With PBEsol, we obtain for Sc3Ti3C5 [Cm] a shear modulus of 124 GPa and an E of 295 GPa.

Calculations on NaCaScGeO5 [Cmme] with r2SCAN yield a shear modulus of 53 GPa and an E of 136 GPa.

With r2SCAN, we obtain for Si7C [P-43m] a shear modulus of 82 GPa and an E of 198 GPa.

With r²SCAN+rVV10, we obtain for Li3GaF6 [Ia-3] a shear modulus of 33 GPa and an E of 84 GPa.

With r2SCAN, we obtain for Ta16Os16Ir16Zn15Al [I-43m] a shear modulus of 110 GPa and an E of 292 GPa.

Calculations on Cu3TaPdTe4 [P-43m] with r²SCAN+rVV10 yield a shear modulus of 22 GPa and an E of 61 GPa.

Calculations on SrLaScTiO6 [Pc] with r²SCAN+U yield a shear modulus of 93 GPa and an E of 236 GPa.

With r2SCAN, we obtain for TiTaMo2 [Fm-3m] a shear modulus of 42 GPa and an E of 118 GPa.

With r2SCAN, we obtain for Ru7RhSi8 [Pm-3m] a shear modulus of 125 GPa and an E of 326 GPa.

Calculations on Ca2Sm3Pt3 [P6_3/mcm] with r2SCAN yield a shear modulus of 24 GPa and an E of 65 GPa.

Calculations on Sr8MgAl3Nb4O24 [P4/m] with r2SCAN yield a shear modulus of 102 GPa and an E of 255 GPa.

With r²SCAN+rVV10, we obtain for Na9TlCl10 [Cmmm] a shear modulus of 15 GPa and an E of 38 GPa.

With r2SCAN, we obtain for UCo15Ga16 [Fm-3m] a shear modulus of 65 GPa and an E of 173 GPa.

With r²SCAN+rVV10, we obtain for BaAgC8 [P6mm] a shear modulus of 59 GPa and an E of 143 GPa.

With r²SCAN+U, we obtain for Cu3Mg16O19 [P1] a shear modulus of 107 GPa and an E of 265 GPa.

With r2SCAN, we obtain for SrCa2Zr6N9 [C2/m] a shear modulus of 141 GPa and an E of 340 GPa.

Calculations on ScWC2 [R-3m] with r2SCAN yield a shear modulus of 196 GPa and an E of 474 GPa.

With r²SCAN+rVV10, we obtain for LuAg3Sb2S6 [R-3] a shear modulus of 10 GPa and an E of 27 GPa.

With r²SCAN+rVV10, we obtain for GeP2S6 [R3] a shear modulus of 19 GPa and an E of 46 GPa.

With PBEsol, we obtain for Nb7C6 [R-3] a shear modulus of 175 GPa and an E of 429 GPa.

With r2SCAN, we obtain for Ge3TeSe2 [Pnma] a shear modulus of 13 GPa and an E of 32 GPa.

Calculations on Y4GaTe3 [P4_122] with r2SCAN yield a shear modulus of 36 GPa and an E of 90 GPa.

Calculations on SrLu5Al5SiO18 [P2_1] with r2SCAN yield a shear modulus of 125 GPa and an E of 314 GPa.

With r²SCAN+rVV10, we obtain for Ga2S3 [Cmc2_1] a shear modulus of 27 GPa and an E of 65 GPa.